DFT results

Task: estimate the BEEF-vdW on rescaled rev-vdW-DF2 geometries result for subsurface H_i in Ru(0001) (weakest-bound of 6 H_ads per cell (10.5 nm⁻²) taken to its lowest-energy site with depth between 2.15 and 4.3 Å, the rest remaining H_ads) (remark: the same calculation in rev-vdW-DF2 missed its lab check on pure metals; reference state: metastable, as a structure with another adatom moved lies lower).
Answer: energy referenced to hydrogen adsorbed on the surface 0.85 eV

Task: estimate the RPBE on rescaled rev-vdW-DF2 geometries result for subsurface H_i in Cu(111) (weakest-bound of 5 H_ads per cell (9.9 nm⁻²) taken to its lowest-energy site with depth between 2.15 and 4.3 Å, the rest remaining H_ads) (remark: the same calculation in rev-vdW-DF2 missed its lab check on pure metals).
Answer: energy referenced to hydrogen adsorbed on the surface 0.58 eV

Q: What does rev-vdW-DF2 give for subsurface H_i in Mo(110) (H coverage 10.7 atoms/nm² (6 per cell), most weakly bound atom at its most stable subsurface site within 2.15 Å of the surface, the rest staying adsorbed) (remark: this method missed its lab check on pure metals)?
A: The energy referenced to hydrogen adsorbed on the surface is 1.05 eV.

Task: estimate the BEEF-vdW on rescaled rev-vdW-DF2 geometries result for interstitial H in the subsurface of Al/Rh-terminated RhAl(110) (H coverage 10.6 atoms/nm² (8 per cell), most weakly bound atom at its most stable subsurface site within 2.15 Å of the surface, the rest staying adsorbed) (remark: the same calculation in rev-vdW-DF2 missed its lab check on pure metals).
Answer: energy referenced to hydrogen adsorbed on the surface 1.13 eV

Q: What does BEEF-vdW on rescaled rev-vdW-DF2 geometries give for subsurface interstitial H under the stepped Ir(211) surface (the most weakly bound atom of an adsorbed layer of 9.6 H atoms/nm² (7 per cell), with the others left on the surface, most stable site 2.15 to 4.3 Å deep) (remark: the same calculation in rev-vdW-DF2 missed its lab check on pure metals)?
A: The energy referenced to hydrogen adsorbed on the surface is 1.40 eV.

Task: estimate the r2SCAN+rVV10 on rescaled rev-vdW-DF2 geometries result for interstitial H in the subsurface of Al/Ni-terminated NiAl(110) (weakest-bound of 7 H_ads per cell (10.0 nm⁻²) taken to its lowest-energy site with depth between 2.15 and 4.3 Å, the rest remaining H_ads) (remark: the same calculation in rev-vdW-DF2 missed its lab check on pure metals).
Answer: energy referenced to hydrogen adsorbed on the surface 0.67 eV